gaseous Zn(iBu) (name: isobutylzinc) was studied in binary-encounter-Bethe (BEB) theory on G0W0 levels//ωB97X-D3(BJ) (remark: not checked against measurements), where its total ionisation cross section σ_ion for 50 eV electrons equals 14.5 Å², its total ionisation cross section σ_ion for 70 eV electrons equals 15.3 Å², its total ionisation cross section σ_ion for 100 eV electrons equals 14.9 Å², its total ionisation cross section σ_ion for 200 eV electrons equals 12.1 Å², its total ionisation cross section σ_ion for 500 eV electrons equals 7.44 Å² and its total ionisation cross section σ_ion for 1000 eV electrons equals 4.65 Å².